Simulation summary

NHNH adsorbed on Ru(10-11) | rev-vdW-DF2 (remark: this method missed its lab check) | binding energy to the surface (negative if bound) -3.41 eV | formation energy ΔE<sub>f</sub> with respect to gaseous NH<sub>3</sub> and H<sub>2</sub> -0.16 eV
Ga-doped rutile TiO<sub>2</sub> with 2 Ga replacing Ti and 1 O vacancy per 8 formula units, lowest arrangement found, (001) film at 0% biaxial strain, space group Cm, the ideal rutile cell's axes a ≤ b | LDA (remark: not checked against measurements; functionals disagree on whether it's polar; undoped rutile TiO2 comes out much too soft; includes local shifts around the defects) | avg. Ti polar shift ∥ a 0.058 Å | average polar displacement of Ti along b 0.058 Å | mean Ti polar displacement along the c axis 0.071 Å | ionic dipole moment per unit volume from formal charges 12.1 μC/cm2
La,Nb-codoped polar orthorhombic HfO<sub>2</sub> (Pca2₁) with 3.12% La and 3.12% Nb on the cation sites, stress-free, one quasi-random Hf30LaNbO64 cell, uniform polarization reversal with the polar and spacer layers swapping roles | HSE06 on r2SCAN+rVV10 geometries (remark: another path to the same state is lower) | theoretical band gap E<sub>g</sub> (at the transition state) 4.99 eV
amorphous In-Ga-Zn oxide (In:Ga:Zn = 3:2:1), O atom (bonded to 1 In, 1 Ga and 1 Zn; 3.51 Å from the defect) at interstitial H (charge +1; as a hydroxyl; nearest metals Ga at 2.4 Å, Ga at 2.7 Å, In at 2.8 Å, Ga at 3.1 Å and Ga at 3.4 Å) | LAK on r2SCAN geometries (remark: such values missed their lab check; a learned potential made the glass) | NQCC C_Q for ¹⁷O 3.53 MHz
C substituting for O in amorphous Al<sub>2</sub>O<sub>3</sub> sandwiched between Mo(110) electrodes, in the electrode's outer plane at interface 1, at a site bonded to 1 Al + 3 Mo, 8.9×10¹³ per cm² | LAK (remark: one site in one model; the defect moves or rebonds away from this site) | atoms-in-molecules (AIM) net charge on the carbon atom -1.56 e
4H-SiC in P63mc, interstitial W, 4H polytype, charge +3, spin 1/2, about Cs symmetry, nucleus: C with 4 Si at 1.77 to 1.90 Å, 4.09 Å from the atom with the most spin, mean of 2 alike | r2SCAN on HSE06 geometries (remark: in a test radical the isotropic part was over 25% off the all-electron value) | A<sub>iso</sub>(¹³C) 10.1 MHz | anisotropic ¹³C HFC A<sub>aniso</sub> (A∥ = A<sub>iso</sub> + 2A_aniso) 1.74 MHz
Si(100)-(2×1):F with one F on each dimer atom, etch step (*Ge)2(*GeF)SiF → the surface without it + SiF2(g) (SiF2 leaving, with its neighbour's F; Ge in place of three of the site's Si neighbours), 1.18 nm² cell | RPBE//r2SCAN+rVV10 (remark: r2SCAN+rVV10 missed its lab check on barriers; for the first to leave a perfect terrace; the products lie above the transition state; the saddle covers only part of the step) | activation barrier 2.29 eV | largest cumulative energy rise from any state to a later one on the reaction and desorption pathway 2.29 eV
molybdenum in Im-3m, in tension along [111], other stresses relaxed | r2SCAN | lateral strain in the [1-10] direction at 15% elongation -4.3 % | lateral strain in the [1-10] direction at 17.5% elongation -4.8 % | lateral strain in the [1-10] direction at 20% elongation -5.4 %
amorphous InGaZnO_x (In/Ga/Zn molar ratio 3/1/1), 14 Zn atoms, defect-free, quenched sample 2 | r2SCAN (remark: not checked against measurements; a learned potential made the glass) | std dev of initial-state ΔBE(Zn 1s) over atomic sites 0.21 eV | most negative deviation of the initial-state zinc 1s binding energy from its mean -0.42 eV | max. initial-state Zn 1s BE shift (vs. the mean of these Zn atoms) 0.30 eV
interstitial hydrogen in amorphous indium gallium zinc oxide (In:Ga:Zn = 5:1:3), 168-atom sample no. 4, Fermi level at the conduction band minimum, against ½H2 | DD-PBE0 (remark: a learned potential made the glass; the activation energy is too high, to judge by measurements) | sum of the lowest formation energy and the long-range migration barrier, charge +1 0.42 eV
one nitrogen atom introduced into the amorphous W<sub>2</sub>N structure, mean over cells, at the most stable site | r2SCAN (remark: a learned potential made the glass) | distance from N to the nearest host atom 2.07 Å | coordination number of N 5
Mg/Si co-substituted wurtzite AlN with cation-site fractions of 12.5% Mg and 12.5% Si, stress-free, one quasi-random Al36Mg6Si6N48 cell, lowest unconstrained path found for polarization reversal in 48 formula units | HSE06 on r2SCAN+rVV10 geometries | theoretical band gap E<sub>g</sub> (at the transition state) 4.20 eV
HfCl4 adsorbed on zinc-blende ZnS(110), with one H2S for each top Zn, a third of them split into SH and H, coverage 0.82 per nm², intact | r2SCAN+rVV10 (remark: at best metastable, as a reacted form is lower in r2SCAN+rVV10) | net Bader charge of the adsorbate -0.09 e | vacuum energy level shift on adsorption 0.74 eV
single Au atom on S-deficient freestanding monolayer 1H-MoS<sub>2</sub>, one S atom removed from the top surface | r2SCAN+rVV10 (remark: this method missed its lab check) | depth of the deepest binding site below the free-atom energy (positive if bound) 3.23 eV | transition-state energy for penetration relative to the free atom 2.75 eV | adsorption energy at the most stable site relative to bulk Au, negative if more stable than the bulk 0.58 eV | saddle-point energy for Au permeation through the sheet, relative to bulk Au 6.57 eV | energy of the most strongly bound site measured from the adatom state on the pristine sheet -2.19 eV | transition-state energy for passing through the sheet, relative to an adatom on the pristine sheet 3.79 eV
Ba-doped SrTiO<sub>3</sub> perovskite (1 Ba replacing Sr per 4 f.u.), (110) film at +2% biaxial strain, space group Pm, pseudocubic axes a ≤ b | LDA (remark: not checked against measurements; for one orientation of the dopants) | a-axis lattice constant 3.896 Å | cell parameter along the b axis 3.896 Å | unit-cell dimension c 3.957 Å | V/f.u. 60.03 Å^3 | average bond angle at anions shared by neighboring octahedra 173.7 degrees | largest departure of a unit-cell angle from 90° 1.8 degrees
fluorinated bixbyite In<sub>2</sub>O<sub>3</sub>(111) surface (10.1 F/nm²), surface In atom (bonded to 4 F and 2 O; 1.3 Å below the surface's top heavy atom) | r2SCAN on r2SCAN+rVV10 geometries (remark: one of several forms of this termination) | Bader effective charge of indium in the ground state 2.08 e | In Bader charge (core-hole state, incl. hole charge) 2.53 e